{"compound": "Pb2BiTaO6", "space_group": "P4/mmm", "method": "PW91", "remark": "doubtful: it includes the strain energy of another functional's geometry", "ΔHf [eV atom⁻¹]": -1.55}
{"compound": "Pb₃SeTe₂", "space_group": "P3̄m1, #164", "method": "MS2", "theoretical lowest direct bandgap [eV]": 0.754}
{"compound": "CsRbMg2F6", "space_group": "P-6m2", "method": "DFT (LDA)", "theoretical E_gap [eV]": 6.62}
{"compound": "HgZn₃Se₄", "space_group": "P3m1, #156", "method": "DFT-PBE", "elastic modulus C33 [GPa]": 103.0, "elastic modulus C44 [GPa]": 18.11, "νH": 0.318, "polycrystalline longitudinal elastic wave velocity vl [km/s]": 3.700, "polycrystalline shear wave velocity [km/s]": 1.911, "Debye temperature derived from elastic moduli [K]": 217.0}
{"compound": "Zr3O", "space_group": "R-3c", "method": "DFT-PBE", "ΔHf [eV atom⁻¹]": -1.40}
{"compound": "Ru2Cu", "space_group": "Fm-3m", "method": "PET-OMat-S (machine-learned potential)", "softest optical mode frequency at q = 0 (negative if unstable) [1/cm]": 108.9}
{"compound": "TiWN", "space_group": "P3m1, #156", "method": "DFT-PBEsol", "bulk modulus B [GPa]": 274}
{"compound": "WMoCuAl₅", "space_group": "P4/mmm, #123", "method": "SevenNet-l3i5 (machine-learned potential)", "softest optical mode frequency at q = 0 (negative if unstable) [1/cm]": 91.20}